Computed values

[DFT-r2SCAN] La2CuNiO5 (C2/m): magnetic moment = 0.00 Bohr magnetons per atom
[r2SCAN+rVV10] alpha-platinum dioxide (P-3m1): magnetic moment = 0.00 Bohr magnetons per atom
[r2SCAN+U] Li₄MnF₈ (P2) (remark: the magnetic order is undecided): magnetic moment = 0.23 Bohr magnetons per atom
[r2SCAN+rVV10] CuFeI₄ (I222): magnetic moment = 0.00 Bohr magnetons per atom
[DFT-r2SCAN] CuVBr₄ (P-42c) (remark: the magnetic order is undecided): magnetic moment = 0.33 Bohr magnetons per atom
[DFT-r2SCAN] MnTlAs (P4/mmm): magnetic moment = 0.00 Bohr magnetons per atom
[r2SCAN+U+rVV10] FePdOCl₃ (P2₁/m): magnetic moment = 0.00 Bohr magnetons per atom
[DFT-r2SCAN] Ta6SnSi2 (I4/mcm): magnetic moment = 0.00 Bohr magnetons per atom
[DFT-r2SCAN] Cs3In8Pb (I-4m2): magnetic moment = 0.00 Bohr magnetons per atom
[DFT-PBE] RbNdZnTe₃ (Cmcm) (remark: 4f moments left out): magnetic moment = 0.00 Bohr magnetons per atom
[DFT-PBE] La₄Al₅Si₃H₄ (Pmm2): magnetic moment = 0.00 Bohr magnetons per atom
[DFT-r2SCAN] TaCuAlH (P4/nmm): magnetic moment = 0.00 Bohr magnetons per atom
[r2SCAN+U+rVV10] V₄O₃F₂ (P-3m1): magnetic moment = 0.00 Bohr magnetons per atom
[r2SCAN+U] CoMoO(PO₄) (Pnma): magnetic moment = 0.00 Bohr magnetons per atom
[DFT-r2SCAN] CaLu2O4 (Cmcm): magnetic moment = 0.00 Bohr magnetons per atom
[DFT-r2SCAN] GdPtGe (Pnma): magnetic moment = 0.00 Bohr magnetons per atom
[r2SCAN+U+rVV10] CuMoCl₄ (Cmcm): magnetic moment = 0.00 Bohr magnetons per atom
[DFT-r2SCAN] hafnium titanate (Pnc2): magnetic moment = 0.00 Bohr magnetons per atom
[r2SCAN+rVV10] Sr4Bi2O (I4mm): magnetic moment = 0.00 Bohr magnetons per atom
[r2SCAN+U] Mn₃Al₈O₁₈ (P-1) (remark: the magnetic order is undecided): magnetic moment = 0.31 Bohr magnetons per atom
[DFT-r2SCAN] YPt₄Ga (P-6m2): magnetic moment = 0.00 Bohr magnetons per atom
[DFT-PBE] Cr₅Si₃ (I4/mcm): magnetic moment = 0.00 Bohr magnetons per atom
[r2SCAN+rVV10] YCrI (P-3m1): magnetic moment = 0.00 Bohr magnetons per atom
[r2SCAN+rVV10] Bi₄O₅S (Pmn2₁): magnetic moment = 0.00 Bohr magnetons per atom
[DFT-r2SCAN] LuTi₂B₆ (P6/mmm): magnetic moment = 0.00 Bohr magnetons per atom
[DFT-r2SCAN] Ba2CuTcO6 (Fm-3m) (remark: the magnetic order is undecided): magnetic moment = 0.00 Bohr magnetons per atom
[DFT-r2SCAN] LuSnSbO6 (P312): magnetic moment = 0.00 Bohr magnetons per atom
[DFT-r2SCAN] LaYSc₂O₆ (Pmc2₁): magnetic moment = 0.00 Bohr magnetons per atom
[r2SCAN+rVV10] BaY2S4 (Cmcm): magnetic moment = 0.00 Bohr magnetons per atom
[r2SCAN+rVV10] Ba₃Cd₂O₃S₂ (R3m): magnetic moment = 0.00 Bohr magnetons per atom
[r2SCAN+rVV10] KLaAg2Te4 (I4mm): magnetic moment = 0.00 Bohr magnetons per atom
[DFT-r2SCAN] Mn₇Rh₂ (C2/m): magnetic moment = 0.46 Bohr magnetons per atom